First-principles data

At the ωB97M-V/SMD//B3LYP-D4 with no outer waters level, the aqueous conversion of [In(C6H5N3)(H2O)5]³⁺ (octahedral, singlet, ligand bound by 1 ring N, protonated at ring N) to [In(C6H5N3)(H2O)7]³⁺ (square antiprismatic, singlet, ligand bound by 1 ring N, protonated at ring N) (balanced by liquid water; ligand, in any protonation state: benzotriazole) (remark: not checked against measurements) shows a standard-state Gibbs free energy change (25 °C) of 32.1 kJ mol⁻¹.
According to PBEsol (partly with r²SCAN force constants) + T-matrix and Boltzmann transport, interstitial H in zinc-blende AlAs (space group F-43m) (charge +1, no free-carrier scattering, 1e20 defects/cm³) (remark: the same calculation in r2SCAN missed its lab check on dopants that give free carriers; the defect's scattering is probably a little low; rough, as an atom is too loosely held to be harmonic) has a mean phonon-defect scattering rate at 0.5 THz (force-constant perturbation only) of 28 ns⁻¹, a mean phonon-defect scattering rate at 1 THz (force-constant perturbation only) of 110 ns⁻¹, a mean phonon-defect scattering rate at 1.5 THz (force-constant perturbation only) of 61 ns⁻¹, a mean phonon-defect scattering rate at 2 THz (force-constant perturbation only) of 41 ns⁻¹, a mean phonon-defect scattering rate at 3 THz (force-constant perturbation only) of 45 ns⁻¹ and a mean phonon-defect scattering rate at 4 THz (force-constant perturbation only) of 35 ns⁻¹.